O_i near SiO2 on polar-face 4H-SiC (model 3), 0.7 Å into the amorphous SiO2 from interface 1, the Si face, (0001), of 4H-SiC against SiO2, bonded to 1 C + 1 Si at charge +2, bonded to 2 Si at charge -2 by r²SCAN (remark: one site in one model; one charge is only metastable; a charge may be bound only by the small cell; the same calculation in HSE06 missed its lab check) => Fermi level above the 4H-SiC VBM at which charge states 0 and -1 have equal formation energy 3.03 eV, Fermi level above the 4H-SiC VBM at which charge states -1 and -2 have equal formation energy 3.24 eV